Formula & Symmetry & System & Functional & Remark & Result \\
\hline
KLaTe$_2$(10$\bar{1}$4) surface & R$\bar{3}$m, rhombohedral & - & r²SCAN+rVV10 & about 0.5 eV less on a face of like energy & semilocal ionisation energy 4.93 eV; semilocal electron affinity 3.02 eV \\
CaMo$_3$S$_4$ & P$\bar{1}$, triclinic & neutral S monovacancy (VS), S-rich chemical potentials & r²SCAN+rVV10 & - & formation energy 3.72 eV \\
K2Zr6O4N5 & C2/m & - & r2SCAN meta-GGA & - & density 5.09 g/cm³; cohesive energy 6.46 eV/atom; states at Fermi level 0.266 per eV per atom \\
Ba$_6$Sb$_2$Te$_3$ & R$\bar{3}$c, rhombohedral & - & r²SCAN+rVV10 & - & volume 42.9 Å³/atom \\
NbO$_6$Rb$_2$Ta & P4mm, tetragonal & - & HSE06 hybrid DFT & - & calculated least direct gap 3.19 eV; calculated band gap with spin-orbit coupling 3.16 eV \\
Br$_2$Cl$_{14}$Mg$_5$Rb$_6$ & I4mm, tetragonal & - & DD-RSH-CAM with spin-orbit coupling & - & calculated band gap 6.95 eV \\
Dy$_3$Si$_4$Sr & P2$_1$/m, monoclinic & - & r²SCAN+rVV10 & - & formation energy -0.81 eV/atom \\
Ga$_2$Pt$_3$Si$_4$ & P$\bar{3}$m1, trigonal & - & r2SCAN meta-GGA & - & volume 16.3 Å³/atom \\